First-principles data

NiCa2N2 [I4/mmm], under +1.2% shear between [001] and [110] / HSE06 / highest spin magnetic moment among all atomic sites 1.248 Bohr magnetons / strain-induced change in total energy 0.250 meV atom⁻¹ / τ_shear 0.435 GPa
Ga2Co2Se5 [P-3m1], under 3 GPa / HSE06+SOC / highest spin magnetic moment among all atomic sites 1.356 Bohr magnetons / max. abs. orbital moment on a single atom 0.132 Bohr magnetons
Li2MnSnSe4 [I-4], +1.5% biaxial strain in the (110) plane / r2SCAN / highest spin magnetic moment among all atomic sites 4.378 Bohr magnetons / strain-induced change in total energy 2.175 meV atom⁻¹ / average in-plane normal stress (+ tensile, − compressive) 0.933 GPa
ReLi2Cl6 [P-31m], keeping the Li2ReBr6 lattice / HSE06 / highest spin magnetic moment among all atomic sites 2.171 Bohr magnetons